Simulation summary

G0W0@ωB97X-D3(BJ)//ωB97X-D3(BJ) predicts that gaseous ZnMe(StBu) (name: (tert-butanethiolato)(methyl)zinc) (remark: not checked against measurements) has a binding energy of occupied level 14 (counted from the highest, with levels of like energy grouped) of 17.9 eV, a binding energy of occupied level 15 (counted from the highest, with levels of like energy grouped) of 21.5 eV, a binding energy of occupied level 16 (counted from the highest, with levels of like energy grouped) of 21.5 eV, a binding energy of occupied level 17 (counted from the highest, with levels of like energy grouped) of 22.5 eV and a binding energy of occupied level 18 (counted from the highest, with levels of like energy grouped) of 25.8 eV. G0W0@ωB97X-D3(BJ)//ωB97X-D3(BJ) predicts that gaseous GeMe3(OtBu) (name: (tert-butoxy)trimethylgermane) (remark: not checked against measurements) has a binding energy of occupied level 14 (counted from the highest, with levels of like energy grouped) of 22.2 eV, a binding energy of occupied level 15 (counted from the highest, with levels of like energy grouped) of 22.9 eV, a binding energy of occupied level 16 (counted from the highest, with levels of like energy grouped) of 24.7 eV and a binding energy of occupied level 17 (counted from the highest, with levels of like energy grouped) of 29.9 eV. G0W0@ωB97X-D3(BJ)//ωB97X-D3(BJ) gives gaseous Te(iPr)2 (name: diisopropyltellurium) (remark: not checked against measurements) a binding energy of occupied level 14 (counted from the highest, with levels of like energy grouped) of 22.4 eV and a binding energy of occupied level 15 (counted from the highest, with levels of like energy grouped) of 25.0 eV. G0W0@ωB97X-D3(BJ)//ωB97X-D3(BJ) gives gaseous InCl2(hfac) (name: dichloro(hexafluoroacetylacetonato)indium) (remark: not checked against measurements) a binding energy of occupied level 14 (counted from the highest, with levels of like energy grouped) of 17.4 eV, a binding energy of occupied level 15 (counted from the highest, with levels of like energy grouped) of 17.5 eV, a binding energy of occupied level 16 (counted from the highest, with levels of like energy grouped) of 17.5 eV, a binding energy of occupied level 17 (counted from the highest, with levels of like energy grouped) of 18.0 eV, a binding energy of occupied level 18 (counted from the highest, with levels of like energy grouped) of 19.3 eV and a binding energy of occupied level 19 (counted from the highest, with levels of like energy grouped) of 19.5 eV.